Computed values

| Crystal | Case | Method | Remark | Result |
|---|---|---|---|---|
| bare (111)-oriented aluminum surface | O atom (bonded to 3 Al of the surface) of reacted H2O2 (split into H2O (on Al) and O (on Al)), adsorbed at a surface density of 0.91 × 10¹⁴ per cm² | r2SCAN+rVV10 | other products may be lower | shortest bond length O-Al (to the surface) 1.83 Å; longest bond length O-Al (to the surface) 1.85 Å; height above the adsorbate-free surface's top heavy atom 0.8 Å |
| pristine α-Al$_2$O$_3$(0001) | surface O atom (bonded to 5 Al; 2.2 Å below the adsorbate-free surface's top heavy atom; one of 2 alike) beside reacted SiCl2 (split into Si (on O) and 2 × Cl (on Al)), adsorbed at a surface density of 0.73 × 10¹⁴ per cm² | r2SCAN+rVV10 | other products may be lower | shortest bond length O-Al 1.86 Å; longest bond length O-Al 2.11 Å |